Within r2SCAN meta-GGA, CdB$_5$O$_7$F$_3$ [Cmc2$_1$, #36] is found to have a formation energy from the elements of -2.61 eV per atom.
KAgZrSe3 [P21/m] was studied in r2SCAN+rVV10, where its electron effective mass for density of states calculations equals 0.93 m_e, its effective density of states for electrons at T = 300 K equals 2.2e+19 cm^-3, its spacing of the two lowest CBs equals 0.18 eV, its hole mass equals 0.70 m_e, its hole density-of-states effective mass equals 1.1 m_e and its effective valence band density of states (300 K) equals 3.1e+19 cm^-3.
Within r2SCAN meta-GGA, ScNi$_4$Al$_3$ [R$\bar{3}$m, #166] is found to have a 3d-projected electron count per Sc site in the occupied bands of 2.0, a mean energy of the filled scandium 3d states measured from the Fermi level of -2.80 eV, a 3d-projected electron count per Ni site in the occupied bands of 8.9, a mean energy of the filled nickel 3d states measured from the Fermi level of -2.32 eV, a 3p-projected electron count per Al site in the occupied bands of 2.5 and a mean energy of the filled aluminum 3p states measured from the Fermi level of -4.04 eV.
Within HSE06 hybrid DFT, Cs$_2$PuCl$_4$F$_2$ [C2/m, #12] is found to have a computed smallest valence-to-conduction band separation at the same k-point of 3.24 eV.